Simulation summary

[optB88-vdW//rev-vdW-DF2] surface decomposition of CO2* to CO* + O* on the Al termination of RuAl(100) (remark: not checked against measurements): ΔE of reaction with adsorbates at infinite separation = 0.27 eV
[r2SCAN+rVV10//rev-vdW-DF2] TiSi2 (space group Fddd), (113) facet, outer planes as cut: Si/Si/Ti/Ti at depths of 0.0/0.6/0.8/1.4 Å, axes: 4.8 × 8.3 × 8.5 Å (remark: not checked against measurements): workfunction = 4.60 eV [measured: TiSi2 (Fddd): work function = 4 eV]
[r²SCAN] monoclinic HfO2, native O interstitial next to a Si atom occupying a Hf lattice site (O_i–Si_Hf), charge 0, on the O site with 4 Hf at 2.14 to 2.25 Å, atom: Si with 5 O at 1.68 to 1.83 Å, part of the defect: ground-state Bader charge of Si = 3.18 e
[r2SCAN ΔSCF on r2SCAN+rVV10 geometries] bare amorphous InGaZnO4, O atom (bonded to H and C, and to Ga of the surface; donating an H bond to O) of intact adsorbed hexafluoroacetylacetone (enol), coverage 0.86 per nm² (remark: its lab check passed, but had no case like this; one small patch, and a learned potential made the glass; at best metastable, as a reacted form is lower; a bond of the surface opens): O 1s BE (vs. E_vac of the adsorbate-free surface, one-point calibration to experiment) = 539.03 eV, O 1s BE shift from the substrate signal = 2.99 eV, initial-state component of the O 1s binding energy shift with respect to the substrate line = 2.02 eV, O 1s XPS shift due to final-state effects, measured from the substrate's own peak = 0.97 eV
[scalar-relativistic ωB97M-V] isolated neutral Se–Sn atom pair, lowest-lying state found, measured from the free-atom dissociation limit (remark: not checked against measurements): energy relative to the separated atoms at R = 2.2 Å = -4.239 eV
[HISS] •N=Si2 center near the interface of Si3N4 on Si(001), 0.1 Å into the amorphous Si3N4 from interface 1, total charge 0, reaction: N-H → bare N + H in a nearby bond (remark: one path at one site in one model; not checked against measurements): forward reaction barrier = 2.71 eV, reverse barrier = 0.96 eV, energy change of the reaction (products minus reactants) = 1.74 eV
[ωB97M-V/SMD//B3LYP-D4 with no outer waters] [VO(OH)3](aq) + H4SiO4(aq) = [VO(H3SiO4)(OH)2](aq) + H2O, ligand, in any protonation state: silicate (remark: not checked against measurements, and ωB97M-V/SMD's mean absolute error on binding constants is 8.1 log units): decimal logarithm of the equilibrium constant K at 25 °C = -0.1, ΔG° of reaction at 25 °C = 0.8 kJ mol⁻¹
[r2SCAN molecular dynamics] SiGe (space group F-43m), Ge primary knock-on atom (PKA), PKA coordinated by 4 Si, 144-atom supercell, 0 K, recoil direction [0.32 -0.48 1], 26° from the direction to a bonded neighbor, impact parameter 1.1 Å with the Si atom 2.2 Å ahead: largest single-atom E_kin excluding the struck atom, following a recoil of 17.2 eV = 5.9 eV
[a collision-limit estimate on ωB97M(2)//PBE0-D3(BJ)] gas-phase reaction AlMe2(NHMe) → AlMe2 + NHMe (remark: not checked against measurements): log10(k∞,max/s⁻¹) at 200 °C = -28.8, log10(k∞,max/s⁻¹) at 300 °C = -20.5, log10(k∞,max/s⁻¹) at 400 °C = -14.7
[r²SCAN] interstitial H2 molecule in a-InGaO with In:Ga = 1:1 (remark: a learned potential made the glass; not checked against measurements): scatter (one standard deviation) among sites beside voids of the lowest single-step reaction barrier from H2 to one H on a metal atom and an OH group in charge state 0 = 0.12 eV, spread (1σ) over sites adjacent to voids in the lowest barrier for an elementary H2 diffusion step at charge 0 = 0.39 eV
[r2SCAN-D4/SMD//B3LYP-D4] aqueous-phase hydrolysis of the Si-Ge linkage by water in the Si(OH)3-GeH3 cluster representing SiGe, associative mechanism, in pure water, 3 extra water molecules treated explicitly (remark: this method missed its lab check; ωB97M-V's barriers for Ge and SiGe are far above those from measured etch rates): Gibbs energy of activation at 25 °C taken as the largest increase from the reactants or any preceding minimum = 69.3 kJ mol⁻¹, per-bond log10 TST rate (rate in s⁻¹) in water alone at T = 25 °C = 0.7
[ωB97M-V//ωB97X-D3(BJ)] dissociation of gaseous SeO2Br2⁺ into SeO2Br and Br⁺ (remark: not checked against measurements; the ion is at best metastable): ΔE of dissociation at 0 K = 2.08 eV
[HSE06 on r2SCAN+rVV10 geometries] wurtzite GaN with Sc on 41.7% of the cation sites, with the dopants confined to every second basal plane, stress-free, Ga28Sc20N48 cell, lowest unconstrained path found for polarization reversal in 48 formula units: calculated band gap Eg (at the transition state) = 3.15 eV
[DD-RSH-CAM] zircon-type HfSiO4, interstitial F (F_i) (remark: the guest may have taken a host atom's site): shortest F–Si bond length, q = +3 = 1.63 Å
[PBE0-D3(BJ)] gas-phase reaction YCl3(OH2) → YCl3 + H2O (remark: not checked against measurements): BDE_298 = 112.1 kJ mol⁻¹, reaction entropy ΔSr (298 K, 1 bar) = 120 J/(mol K)
[B2GP-PLYP-D3(BJ)//ωB97X-D3(BJ)] neutral loss of SiH3 on electron ionization of gaseous Rh(SiH3)(CO)3 (products: Rh(CO)3⁺ + SiH3 + 2 e⁻) (remark: not checked against measurements): minimum energy thermochemically required for the reaction at 0 K = 10.57 eV